* the 180° domain wall on (10-10) in wurtzite CdSe, the zigzag inversion boundary IDB*, at -3% biaxial strain across the polar axis: r2SCAN+rVV10 (remark: this method missed its lab check) wall-normal expansion 9 pm
* (10-10)-oriented 180° domain wall in BN with the wurtzite structure, IDB* zigzag inversion domain boundary, -4% biaxial strain perpendicular to the c axis: r2SCAN+rVV10 (remark: this method missed its lab check) wall-normal expansion 1 pm
* (11-20)-oriented 180° domain wall in ZnO with the wurtzite structure, armchair IDB, -1% biaxial strain in the c-plane: r2SCAN+rVV10 (remark: this method missed its lab check) wall-normal expansion 9 pm
* (11-20)-oriented 180° domain wall in GaN with the wurtzite structure, armchair IDB, +4% biaxial strain in the c-plane: r2SCAN+rVV10 (remark: this method missed its lab check) wall-normal expansion 6 pm
* (21-30)-oriented 180° domain wall in ZnSe with the wurtzite structure, array of kinks spaced 2.5 cells apart on an IDB*, wall moves as the kinks move, -3% equibiaxial strain in the (0001) plane: r2SCAN+rVV10 (remark: this method missed its lab check) wall-normal expansion 9 pm
* the 180° domain wall on (11-20) in wurtzite AlN, the armchair inversion boundary, at +5% biaxial strain across the polar axis: r2SCAN+rVV10 (remark: this method missed its lab check) wall-normal expansion 4 pm
* (10-10)-oriented 180° domain wall in BeO with the wurtzite structure, IDB* zigzag inversion domain boundary, +4% biaxial strain perpendicular to the c axis: r2SCAN+rVV10 (remark: this method missed its lab check) wall-normal expansion 3 pm
* (21-30)-oriented 180° domain wall in LiI with the wurtzite structure, array of kinks spaced 2.5 cells apart on an IDB*, wall moves as the kinks move, -3% equibiaxial strain in the (0001) plane: r2SCAN+rVV10 (remark: this method missed its lab check) wall-normal expansion 7 pm
* (21-30)-oriented 180° domain wall in AgI with the wurtzite structure, IDB*, kink density 1 per 2.5 cells, wall displacement via kink migration: r2SCAN+rVV10 (remark: this method missed its lab check) wall-normal expansion -28 pm
* the 180° domain wall on (10-10) in wurtzite MgS, the zigzag inversion boundary IDB*: r2SCAN+rVV10 (remark: this method missed its lab check) wall-normal expansion 7 pm